First-principles data

| Compound | Space group | System | Theory | Result |
|---|---|---|---|---|
| HfS2 | - | sheet | LDA | calculated bandgap 1.00 eV |
| chromium(III) telluride (Cr2Te3) | R-3, No. 148 | ε_[0001] = +1.2%, uniaxial | HSE06 | calculated bandgap 0.00 eV |
| Na2MnFeF7 | Imma, No. 74 | - | PBE+U | net magnetization 0.00 Bohr magnetons per atom |
| SrPr2Ni2O7 | Cmcm, No. 63 | - | PBE+U | lattice constant a 20.30 Å; b-axis lattice constant 5.488 Å; unit-cell edge length c 5.437 Å |
| TiTaCN | R3m, No. 160 | - | r2SCAN | DOS near E_F (about ±0.2 eV) 0.329 states/eV per atom; avg. Fermi velocity v_F 6.702 10⁵ m/s |
| ordered In0.5Ga0.5Sb | P3m1, No. 156 | at a pressure of 6 GPa | PBE | lattice constant a 4.350 Å; unit-cell edge length c 7.230 Å; calculated density 5.998 g/cc; mean nearest-neighbour distance 2.643 Å; mean bond length between the Sb site and its 4 nearest neighbours 2.682 Å |
| Ta2AuCu | Pmmm | - | WC | atomic volume 15.9 Å3/atom |
| CdZn3Te4 | Pm | - | revPBE+D3 | calculated bandgap 1.21 eV |